DFT results

compound  case  method  remark  conduction band minimum below the vacuum level [eV]
Ti2S3Se  sheet, -2% uniaxial strain along a shortest lattice vector  LDA  -  6.09
PbBi$_2$Te$_4$  two-dimensional crystal  MS2  -  4.38
WPBr  two-dimensional crystal  r2SCAN  doubtful  5.72
In$_3$GaSe$_3$S  two-dimensional crystal, -1.2% biaxial strain in its plane  LDA  doubtful  4.33